Calculated properties

TmCuSi [P63/mmc]
functional: r2SCAN
perceptual lightness L*: 79
color coordinate a*: 2
yellowness (b*): 24
C*: 24

Ca₂Rh₃P₃ [Pmmn, #59]
functional: r2SCAN
perceptual lightness L*: 77
color coordinate a*: 0.00
yellowness (b*): 6
C*: 6

CoNi8 [I4/mmm]
functional: r2SCAN
perceptual lightness L*: 86
color coordinate a*: 0.00
yellowness (b*): -1
C*: 1

Ir₃Te₄Se₂ [C2/m, #12]
functional: r2SCAN
perceptual lightness L*: 75
color coordinate a*: 0.00
yellowness (b*): -2
C*: 2

V₆AlGe [Pm3̄, #200]
functional: r2SCAN
perceptual lightness L*: 82
color coordinate a*: 1
yellowness (b*): 2
C*: 2

La2Pt2Ag [P4/mbm]
functional: r2SCAN
perceptual lightness L*: 71
color coordinate a*: 6
yellowness (b*): -3
C*: 7

Sr2CaPd2 [Immm]
functional: r2SCAN
perceptual lightness L*: 75
color coordinate a*: 2
yellowness (b*): 12
C*: 12

Ba2Zn2Al [C2/m]
functional: r2SCAN
perceptual lightness L*: 75
color coordinate a*: 3
yellowness (b*): 0.00
C*: 3

Y₃Pd₂Ag₂ [Cmmm, #65]
functional: r2SCAN
perceptual lightness L*: 73
color coordinate a*: 5
yellowness (b*): 6
C*: 8

TiNi₂Al₃ [P4/mmm, #123]
functional: r2SCAN
perceptual lightness L*: 78
color coordinate a*: 1
yellowness (b*): 8
C*: 8

Ta₃Mo₄Cr [P4/mmm, #123]
functional: r2SCAN
perceptual lightness L*: 82
color coordinate a*: 0.00
yellowness (b*): 4
C*: 4

Ta3V8Sn [P3m1]
functional: r2SCAN
perceptual lightness L*: 81
color coordinate a*: 1
yellowness (b*): 0.00
C*: 1